r2SCAN meta-GGA gives Rh incorporated on the Al sublattice in CuAlTe₂ (copper aluminum ditelluride) (I-42d) (1 of 8 replaced) an a-axis lattice constant of 6.068 Å, a c-axis lattice parameter of 11.79 Å, an average nearest-neighbor distance at the 4-coordinate dopant site of 2.565 Å and a volumetric strain based on volume per atom of -1.098 %. BEEF-vdW gives a neutral native Cd interstitial in Cd₂OS (Pnma) (cell size N_atoms = 32) a total spin moment ms of the cell of 0.000 μB and a largest atomic spin magnetic moment of 0.000 μB.